First-principles data

| Crystal | System | Method | Remark | Result |
|---|---|---|---|---|
| (0001)-oriented hexagonal La2O3 with a hydroxyl-terminated surface carrying 10.0 OH sites per nm² | reaction Ru(dmbd)(CO)3 → Ru(dmbd)(CO)2* + CO (Ru(dmbd)(CO)3 = tricarbonyl(2,3-dimethylbutadiene)ruthenium), in-plane cell area 1.20 nm², pressure of the gas 10 Pa | transition-state theory on r2SCAN+rVV10 | this method missed its lab check on sticking probabilities; a lower path may exist; the slab has a lower form; the surface has many forms, and lower ones may exist | lg(r_net / s⁻¹) per site, competing pathways excluded, T = 150 °C -9.1; lg(r_net / s⁻¹) per site, competing pathways excluded, T = 250 °C -7.6; lg(r_net / s⁻¹) per site, competing pathways excluded, T = 350 °C -6.6; lg(r_net / s⁻¹) per site, competing pathways excluded, T = 450 °C -5.9 |
| a-HfO2 (6.7 OH/nm²) | reaction O-H* + GaMe3 → O-GaMe2* + CH4 (GaMe3 = trimethylgallium) at a full inhibitor layer of (dimethylamino)trimethylsilane (bound by SiMe3(NMe2) + H* → SiC3H9* + C2H7N; 2.5 per nm²), less one molecule per cell,, in-plane cell area 1.19 nm², pressure of the gas 10 Pa | transition-state theory on r2SCAN+rVV10 | not checked against measurements; one patch of a glass that a learned potential made; with estimated vibrations | lg(r_net / s⁻¹) per site, competing pathways excluded, T = 150 °C 4.4; lg(r_net / s⁻¹) per site, competing pathways excluded, T = 250 °C 4.3; lg(r_net / s⁻¹) per site, competing pathways excluded, T = 350 °C 3.8 |
| clean TiN(100) | reaction Mo(CO)6 → Mo(CO)5* + CO* at a full inhibitor layer of octylphosphonic acid (bound by OctPO3H2 → PC8H18O3* + ½ H2; 5.0 per nm²), in-plane cell area 1.78 nm², pressure of the gas 10 Pa | transition-state theory on rev-vdW-DF2//r2SCAN+rVV10 | not checked against measurements; a surface atom is drawn up, over an unknown barrier; from a constrained structure, not a true saddle; its electronic state is in doubt; the final products' energy is unknown; with estimated vibrations | lg(r_net / s⁻¹) per site, competing pathways excluded, T = 150 °C -71.7; lg(r_net / s⁻¹) per site, competing pathways excluded, T = 250 °C -58.4; lg(r_net / s⁻¹) per site, competing pathways excluded, T = 350 °C -49.3 |
| amorphous WO3 with an OH density of 4.1 nm⁻², as a model of native W oxide | reaction O-H* + Ru(chd)(CO)3 → O-Ru(CO)3(chd·H)* (Ru(chd)(CO)3 = tricarbonyl(1,3-cyclohexadiene)ruthenium), in-plane cell area 1.46 nm², pressure of the gas 10 Pa | transition-state theory on r2SCAN+rVV10 | this method missed its lab check on sticking probabilities; a higher saddle may lie on the way; one patch of a glass that a learned potential made; the product can fall back, so it assumes a further step that takes 1 s | lg(r_net / s⁻¹) per site, competing pathways excluded, T = 150 °C -6.2; lg(r_net / s⁻¹) per site, competing pathways excluded, T = 250 °C -7.8; lg(r_net / s⁻¹) per site, competing pathways excluded, T = 350 °C -9.0; lg(r_net / s⁻¹) per site, competing pathways excluded, T = 450 °C -9.8 |
| Ru(10-10) (clean surface) | reaction MoO2Cl2 → MoOCl2* + O* at a full inhibitor layer of aniline (bound by aniline → C6H6N* + ½ H2; 3.3 per nm²), in-plane cell area 0.92 nm², pressure of the gas 10 Pa | transition-state theory on r2SCAN+rVV10 | not checked against measurements; an unconfirmed saddle; r2SCAN+rVV10's magnetism here may be an artefact; the inhibitors move aside, over an unknown barrier; the product can fall back, so it assumes a further step that takes 1 s; with estimated vibrations | lg(r_net / s⁻¹) per site, competing pathways excluded, T = 250 °C -0.2; lg(r_net / s⁻¹) per site, competing pathways excluded, T = 400 °C -3.2; lg(r_net / s⁻¹) per site, competing pathways excluded, T = 550 °C -5.1 |
| Cu2O(100) with 5.6 bridging OH per nm² (a model of copper's native oxide), carrying the product of O-H* + WCl5 → O-WCl4* + HCl | reaction WCl4* + H2 → WHCl3* + HCl, 1.43 nm² cell, gas at 10 Pa | transition-state theory on r2SCAN+rVV10 | not checked against measurements | lg(r_net / s⁻¹) per site, competing pathways excluded, T = 150 °C -9.8; lg(r_net / s⁻¹) per site, competing pathways excluded, T = 250 °C -6.9; lg(r_net / s⁻¹) per site, competing pathways excluded, T = 350 °C -5.0; lg(r_net / s⁻¹) per site, competing pathways excluded, T = 450 °C -3.7 |
| methylated amorphous SiO2 as a model for SiOCH, with 2.8 Si–CH3 nm⁻² and 1.4 OH nm⁻² | reaction O-H* + Co(iPr-amd)2 → O-Co(iPr-amd)* + HiPr-amd (Co(iPr-amd)2 = bis(N,N'-diisopropylacetamidinato)cobalt) at a full inhibitor layer of (dimethylamino)trimethylsilane (bound by SiMe3(NMe2) + H* → SiC3H9* + C2H7N; 0.7 per nm²), in-plane cell area 1.45 nm², pressure of the gas 10 Pa | transition-state theory on r2SCAN+rVV10 | not checked against measurements; from a constrained structure, not a true saddle; its electronic state is in doubt; one patch of a glass that a learned potential made; the slab may have a lower form; with estimated vibrations | lg(r_net / s⁻¹) per site, competing pathways excluded, T = 150 °C -3.0; lg(r_net / s⁻¹) per site, competing pathways excluded, T = 250 °C -2.0; lg(r_net / s⁻¹) per site, competing pathways excluded, T = 350 °C -1.6 |
| a-Al2O3 (7.2 OH/nm²) | reaction O-H* + AlMe2(OiPr) → O-AlMe2* + iPrOH (AlMe2(OiPr) = isopropoxodimethylaluminium) at a full inhibitor layer of (dimethylamino)trimethylsilane (bound by SiMe3(NMe2) + H* → SiC3H9* + C2H7N; 2.7 per nm²), in-plane cell area 1.11 nm², pressure of the gas 10 Pa | transition-state theory on optB88-vdW//r2SCAN+rVV10 | not checked against measurements; one patch of a glass that a learned potential made; the slab has a lower form; the top may be a constrained point on the way into the layer; with estimated vibrations | lg(r_net / s⁻¹) per site, competing pathways excluded, T = 150 °C -0.6; lg(r_net / s⁻¹) per site, competing pathways excluded, T = 250 °C -1.4; lg(r_net / s⁻¹) per site, competing pathways excluded, T = 350 °C -1.9 |
| amorphous MoO3 surface bearing 4.1 OH groups per square nanometer, a model of the native oxide on Mo metal | reaction Ru(EtCp)2 → C14H17Ru* + H* (by C-H scission; Ru(EtCp)2 = bis(ethylcyclopentadienyl)ruthenium) at a full inhibitor layer of aniline (bound by aniline + OH* → C6H6N* + H2O; 2.7 per nm²), in-plane cell area 1.46 nm², pressure of the gas 10 Pa | transition-state theory on r2SCAN+rVV10 | not checked against measurements; from a constrained structure, not a true saddle; one patch of a glass that a learned potential made; the product can fall back, so it assumes a further step that takes 1 s; with estimated vibrations | lg(r_net / s⁻¹) per site, competing pathways excluded, T = 150 °C -6.2; lg(r_net / s⁻¹) per site, competing pathways excluded, T = 250 °C -7.7; lg(r_net / s⁻¹) per site, competing pathways excluded, T = 350 °C -8.6 |
| W(110) (clean surface) | reaction HfCl4 → HfCl3* + Cl* at a full inhibitor layer of butanethiol (bound by BuSH → C4H9S* + ½ H2; 6.1 per nm²), less one molecule per cell,, in-plane cell area 1.48 nm², pressure of the gas 10 Pa | transition-state theory on r2SCAN+rVV10 | not checked against measurements; from a constrained structure, not a true saddle; the inhibitors move aside, over an unknown barrier; the product can fall back, so it assumes a further step that takes 1 s; the reference layer relaxed to a lower form; the top may be a constrained point on the way into the layer; the top of the way in, as none of the reaction's own was located; with estimated vibrations | lg(r_net / s⁻¹) per site, competing pathways excluded, T = 150 °C -8.4; lg(r_net / s⁻¹) per site, competing pathways excluded, T = 250 °C -6.9; lg(r_net / s⁻¹) per site, competing pathways excluded, T = 350 °C -6.9 |
| Si(100)-2×1:Cl, with a single Cl on every dimer atom | reaction Ru(PhEt)(Et-chd) → Ru(PhEt)* + Et-chd (Ru(PhEt)(Et-chd) = (1-ethyl-1,4-cyclohexadiene)(ethylbenzene)ruthenium), in-plane cell area 1.18 nm², pressure of the gas 10 Pa | transition-state theory on rev-vdW-DF2//r2SCAN+rVV10 | this method missed its lab check on sticking probabilities; a lower path may exist; a spin crossing wasn't calculated; an electron probably moves on adsorption; crowded by its periodic images | lg(r_net / s⁻¹) per site, competing pathways excluded, T = 150 °C -18.0; lg(r_net / s⁻¹) per site, competing pathways excluded, T = 250 °C -14.7; lg(r_net / s⁻¹) per site, competing pathways excluded, T = 350 °C -12.3; lg(r_net / s⁻¹) per site, competing pathways excluded, T = 450 °C -10.6 |
| bare cubic TaN(100), distorted | reaction HfCl4 → HfCl3* + Cl* at a full inhibitor layer of aniline (bound by aniline → C6H6N* + ½ H2; 3.9 per nm²), less one molecule per cell,, 1.54 nm² cell, gas at 10 Pa | transition-state theory on rev-vdW-DF2//r2SCAN+rVV10 | not checked against measurements; its electronic state is in doubt; the ideal slab's distortion is peculiar to this cell; the product can fall back, so it assumes a further step that takes 1 s; with estimated vibrations | lg(r_net / s⁻¹) per site, competing pathways excluded, T = 150 °C 0.4; lg(r_net / s⁻¹) per site, competing pathways excluded, T = 250 °C 0.3; lg(r_net / s⁻¹) per site, competing pathways excluded, T = 350 °C 0.3 |